Computed values

optB88-vdW on rev-vdW-DF2 geometries gives an ordered monolayer of the alcohol C18H38O (R-OH → RO* + ½ H2, R = octadecyl) on bare Cu(100) (5.26 molecules per nm², 2 per cell) (remark: not checked against measurements) a reaction energy per molecule relative to the uncoated surface and gas-phase molecules (negative = favorable) of -2.57 eV.

transition-state theory with Eckart tunneling on PW6B95-D3(BJ)//ωB97X-D3(BJ) predicts that the gas-phase proton-transfer reaction MoO₂(OH)Cl + H₂O → MoO₂(OH)₂ + HCl (remark: the same calculation in ωB97M-V missed its lab check on rates) has a decadic logarithm of the reaction rate constant in cm³ per molecule per second at 100 °C in the high-pressure limit of -20.8, a decadic logarithm of the reaction rate constant in cm³ per molecule per second at 200 °C in the high-pressure limit of -19.3, a decadic logarithm of the reaction rate constant in cm³ per molecule per second at 300 °C in the high-pressure limit of -18.3 and a decadic logarithm of the reaction rate constant in cm³ per molecule per second at 400 °C in the high-pressure limit of -17.6.

HSE06+D3(BJ) predicts that a missing oxygen atom with 2 added fluorine atoms near the monolayer-WS₂/amorphous-HfO₂ interface (1.1 Å into the amorphous HfO2 from interface 1) (remark: one site in one model; the defect moves or rebonds away from this site; a lower structure may be missing; not checked against measurements) has a binding energy (positive if bound) relative to 2 separate atoms of interstitial F 5.1 Å into the amorphous HfO2 (Fermi level at the VBM of monolayer WS2) of 3.05 eV, a binding energy (positive if bound) relative to 2 separate atoms of interstitial F 5.1 Å into the amorphous HfO2 (Fermi level at mid-gap of monolayer WS2) of 3.05 eV and a binding energy (positive if bound) relative to 2 separate atoms of interstitial F 5.1 Å into the amorphous HfO2 (Fermi level at the CBM of monolayer WS2) of 3.05 eV.

r²SCAN predicts that N_O in hafnia (HfO₂) (space group Pca2₁) (on the O site with 3 Hf neighbours at a mean 2.10 Å, net spin 1 μB at charge 0 and 0 μB at charge -1, in a metastable form at charge -1) (remark: such values missed their lab check) has an emission bandwidth at 0 K for electron capture by a center of charge 0 of 0.51 eV.